First-principles data

gas-phase reaction Al(N(CH3)2)2Cl → AlH(N(CH3)2)Cl + CH3NCH2
functional: transition-state theory on CCSD(T)//PBE0-D3(BJ) with Lindemann falloff
remark: the same calculation in ωB97M-V missed its lab check on main-group rates
log10 of the first-order rate constant in s⁻¹ at 300 °C under 100 Pa of N2: -3.0

penetration of atomic boron into the silicon-terminated (112) surface of tetragonal-phase MoSi2, 1.2 × 10¹⁴ B atoms/cm², from the preferred adsorption site to the preferred site up to 2.15 Å below the surface
functional: BEEF-vdW + harmonic transition-state theory on rescaled rev-vdW-DF2 geometries and vibrations
remark: not checked against measurements
log₁₀[k(200 °C)/s⁻¹]: 10.4
log₁₀[k(300 °C)/s⁻¹]: 10.8
log₁₀[k(400 °C)/s⁻¹]: 11.1

gas-phase reaction Al(C2H5)I2 → AlHI2 + C2H4
functional: transition-state theory on r²SCAN-D4//PBE0-D3(BJ) with Lindemann falloff
remark: the same calculation in ωB97M-V missed its lab check on main-group rates; the saddle lies below the separated products
log10 of the first-order rate constant in s⁻¹ at 300 °C under 100 Pa of N2: 0.3

H migration at Cu(111) (toward the bulk), the most weakly bound atom of an adsorbed layer of 9.9 H atoms/nm² (5 per cell), with the others left on the surface, from its most stable site up to 2.15 Å deep to that 2.15 to 4.3 Å deep, no tunneling
functional: r²SCAN+rVV10 + harmonic transition-state theory on rescaled rev-vdW-DF2 geometries and vibrations
remark: not checked against measurements
log₁₀[k(200 °C)/s⁻¹]: 8.2
log₁₀[k(300 °C)/s⁻¹]: 9.0
log₁₀[k(400 °C)/s⁻¹]: 9.6

PSG with a 1:8 P:Si atomic ratio (modeled as Si32P4O74), reaction P-O + H2 → P-H + H-O of one molecule with one P-O bond, for one 1.57 Å bond taken as typical, with O (linking 1 P and 1 Si at 153°) displaced from the attacked P (4-fold coordinated by O)
functional: transition-state theory on r²SCAN+rVV10
remark: not checked against measurements; the glass is a bond-switching model; may be several orders of magnitude too high; the highest of 2 saddles; the H passes by way of another atom; a higher saddle may lie on the way; no tunnelling or back reaction
intrinsic rate constant at 25 °C with the molecule in place at the bond (log10 of the value in s⁻¹): -31.4
log10 per-bond rate (s⁻¹, equilibrated with 1 bar of gas, 25 °C): -34.1

amorphous InGaZnO4 network, reaction In-O + H2O → In-OH + H-O of one molecule with one In-O bond, one representative scissile bond (2.19 Å), attacked In centre bound to 6 O, leaving-group O bound to 4 In at 108°, 112° and 139° to the scissile bond
functional: transition-state theory on r²SCAN+rVV10
remark: not checked against measurements; a learned potential made the glass; other bonds change too; may be several orders of magnitude too high; the search is unsure in glasses with a metal; includes the molecule's move from another atom, where it may react more easily; the attacked bond doesn't fully break; no tunnelling or back reaction
intrinsic rate constant at 25 °C with the molecule in place at the bond (log10 of the value in s⁻¹): -1.8

H migration toward the interior of RhAl at its Al/Rh-terminated (110) facet, H coverage 1.3 atoms/nm², from the most stable surface site to the most stable subsurface site up to 2.15 Å deep, tunneling neglected
functional: rev-vdW-DF2 + harmonic transition-state theory
remark: not checked against measurements
log₁₀[k(200 °C)/s⁻¹]: -0.1
log₁₀[k(300 °C)/s⁻¹]: 2.2
log₁₀[k(400 °C)/s⁻¹]: 3.8

amorphous SiOCN containing 11 atomic percent hydrogen (modeled as Si40O40N18C10H14), reaction Si-O + H2O → Si-OH + H-O of one molecule with one Si-O bond, single site chosen for a low-energy transition state: bond length 1.68 Å, Si under attack with 2 O and 2 C neighbors, departing O with 2 Si neighbors and a bond angle of 133°
functional: transition-state theory on r²SCAN+rVV10
remark: not checked against measurements; the glass is a bond-switching model; may be several orders of magnitude too high; the attacked bond doesn't fully break; no tunnelling or back reaction
intrinsic rate constant at 25 °C with the molecule in place at the bond (log10 of the value in s⁻¹): 3.1
log10 per-bond rate (s⁻¹, equilibrated with 1 bar of gas, 25 °C): -1.2

the gas-phase reaction CH2CCHC(CH2)OH → CH2CCCCH2 + H2O
functional: transition-state theory on CCSD(T)//PBE0-D3(BJ) with Lindemann falloff
remark: the same calculation in ωB97M-V missed its lab check on main-group rates
log10 of the first-order rate constant in s⁻¹ at 300 °C under 100 Pa of N2: -16.2

upward diffusion of subsurface hydrogen at the Co/Si-terminated (110) facet of CoSi2, 1.2 H atoms/nm², from the most stable subsurface site within 2.15 Å of the surface to the most stable surface site, tunneling neglected
functional: rev-vdW-DF2 + harmonic transition-state theory
remark: not checked against measurements
log₁₀[k(200 °C)/s⁻¹]: 12.9
log₁₀[k(300 °C)/s⁻¹]: 13.0
log₁₀[k(400 °C)/s⁻¹]: 13.0

outward diffusion of F at the Al(111) surface, 2.0 F atoms/nm², from its most stable site up to 2.15 Å deep to that on the surface
functional: BEEF-vdW + harmonic transition-state theory on rescaled rev-vdW-DF2 geometries and vibrations
remark: not checked against measurements
log₁₀[k(200 °C)/s⁻¹]: 9.2
log₁₀[k(300 °C)/s⁻¹]: 9.8
log₁₀[k(400 °C)/s⁻¹]: 10.2

hydrogenated amorphous silicon carbide (SiC:H) with 42% H (modelled as Si40C44H60), reaction Si-C + HF → Si-F + H-C of one molecule with one Si-C bond, at one 1.9 Å bond picked for a low transition state, with the attacked Si bonded to 4 C, and the leaving C to 4 Si at angles of 84°, 104° and 136° to the bond
functional: transition-state theory on r²SCAN+rVV10
remark: not checked against measurements; the glass is a bond-switching model; may be several orders of magnitude too high; no tunnelling or back reaction
intrinsic rate constant at 25 °C with the molecule in place at the bond (log10 of the value in s⁻¹): -4.8
log10 per-bond rate (s⁻¹, equilibrated with 1 bar of gas, 25 °C): -4.8